Computed values

According to LDA, a neutral vacancy on the Zn sublattice (next to 4 S) in Zn₃S₂Se (P3m1) (supercell of 24 atoms) (remark: doubtful) has a cell spin magnetic moment of 0.401 μ_B and a largest local magnetic moment (spin contribution) of 0.045 μ_B.
According to PBEsol, Zn₂TiSnO₆ (R3) has a calculated density of 6.078 g cm⁻³, an average nearest-neighbour interatomic distance of 1.953 angstrom, a cell parameter a of 5.190 angstrom, a lattice constant c of 13.82 angstrom, a mean interatomic distance between titanium and its 3 nearest neighbouring atoms of 1.904 angstrom and a mean interatomic distance between tin and its 3 nearest neighbouring atoms of 2.034 angstrom.
According to PBEsol, MAX-phase Zr₂InN has an electronic DOS in a window of about ±0.4 eV centered on the Fermi energy of 0.396 states/eV per atom.
According to PBE, ordered Cd₀.₂₅Hg₀.₇₅Se (P4̄3m) has a Debye temperature from elastic constants of 151.2 K.
According to PBE+D3(BJ), MoSeTe (P6₃mc) (remark: doubtful) has an εs of 17.6.
At the PBE level, IrPdGe (100) (P4/nmm) (slab thickness = 9.7 Å) shows a surface energy γ of 1.35 J/m².
According to PBEsol, In incorporated on the Si sublattice in Na₂CdSiO₄ (C222₁) (substituted fraction x = 1/4) has a theoretical maximum bandgap in the neighbourhood of the Fermi energy of 2.147 eV and a theoretical energy of the lowest unoccupied state relative to the highest occupied state of 0.000 eV.
According to PBEsol, the (11-20) surface of MgZnTe2 (P3m1) (4.4 Å film) has an E_vac − E_CBM of 3.02 eV.
At the r²SCAN+D3(BJ) level, GdYSb₂ (112̄0) (R3̄m) (slab thickness = 4.4 Å) (remark: doubtful: it includes the strain energy of another functional's geometry) shows a surface energy γ of 1.09 J/m².
According to PBEsol, a neutral vacancy on the Be sublattice (site 1 of 3) in Be₃Cu (C2/m) (supercell of 24 atoms) has an electronic DOS in a window of about ±0.4 eV centered on the Fermi energy of 0.165 states/eV per atom.
Experimentally, MgO (Fm-3m) has a band gap of 7.8 eV (rock-salt, approximate). At the PW91 level, periclase (MgO) shows a theoretical bandgap energy of 4.51 eV.
At the PBE level, Zn₅S₂Se₂Te (100) (I4̄m2) (slab thickness = 6.1 Å) shows an average nearest-neighbour interatomic distance of 2.398 angstrom, a distance between the top and bottom atomic planes of the slab of 4.729 angstrom and a separation of the closest pair of atoms of 2.316 angstrom.
According to PBE+D3, SbPO₄ (P2₁/m) has a theoretical minimum direct band gap of 3.759 eV.
According to MACE-MPA-0 (machine-learned potential), SnSi7GeC7 (R3m) has an average volume per atom of 12.3 Å³/atom.
At the PBE level, a neutral N vacancy in In3NPAs (Imm2) (30-atom cell) (remark: doubtful) shows a cell spin magnetic moment of 0.051 μ_B and a largest local magnetic moment (spin contribution) of 0.006 μ_B.
According to PBE, GeSi₅C₅Sn (R3) has a theoretical maximum bandgap in the neighbourhood of the Fermi energy of 1.589 eV and a theoretical energy of the lowest unoccupied state relative to the highest occupied state of 1.589 eV.
At the PBE+D3 level, MgZnCdO3 (Cm) shows a theoretical bandgap energy of 0.88 eV.
According to LDA, a neutral Al antisite on the Ga site in ordered Ga₀.₅Al₀.₅P (R3m) (28 atoms per supercell, pure elements as reference) (remark: doubtful: it includes the strain energy of another functional's geometry) has a defect formation energy of -0.45 eV.
According to PET-OMat-S (machine-learned potential), NaCl-type BaS (110) (slab thickness = 6.7 Å) has a surface energy γ of 0.70 J/m².
According to PBEsol, the (11-20) surface of NiMoP2 (P63/mmc) (8.3 Å film) has an electronic DOS in a window of about ±0.2 eV centered on the Fermi energy of 0.566 states/eV per atom.
According to r2SCAN, a neutral vacancy on the Ca sublattice in Ca₆BiSiN₂ (Fm3̄m) (supercell of 40 atoms) has an average outward displacement of the defect's nearest neighbors of 0.150 angstrom and a maximum host-atom displacement Δr_max of 0.163 angstrom.
At the r²SCAN+rVV10 level, Bi₄Sb₄S₆TeSe₅ (Pm) shows a directional harmonic mean hole mass ⟨1/mh*⟩⁻¹ of 0.488 mₑ.
According to r2SCAN, ordered Hf₀.₅Ti₀.₅S₂ (010) (Pc) (slab thickness = 6.2 Å) has an E_vac − E_CBM of 5.38 eV.
According to PBEsol, Y₃AlO₆ (Cmc2₁) has a formation enthalpy of -3.56 eV per atom.